With PBEsol on HSE06 geometries, we obtain for F on C's site next to vanadium (V, which isn't a vacancy) on Si's site in 4H-SiC (P63mc) (4H polytype, charge +2, spin 1, on the hexagonal site of C and the quasi-cubic site of Si, about C1 symmetry, nucleus: Si with 4 C at 1.87 to 1.90 Å, 3.14 Å from the atom with the most spin, mean of 2 alike) (remark: the isotropic part lacks core polarization) a ²⁹Si isotropic hyperfine coupling constant of -19.3 MHz and a ²⁹Si anisotropic hyperfine parameter b (with A∥ = a + 2b) of -1.27 MHz.
Calculations on the iron–gold complex (Fe_i–Au_Si) in Si (charge -1, spin 2, about Cs symmetry, nucleus: Si with 4 Si at 2.36 Å, 6.05 Å from the atom with the most spin, mean of 2 alike) with DD-PBE0 on HSE06 geometries (remark: the ground state is unsure; the isotropic part lacks core polarization) yield a ²⁹Si isotropic hyperfine coupling constant of -5.43 MHz and a ²⁹Si anisotropic hyperfine parameter b (with A∥ = a + 2b) of -0.60 MHz.